DFT results

rock-salt CsF in Fm-3m, at 2 GPa by DFT-PBE => mean electron mass 0.41 electron masses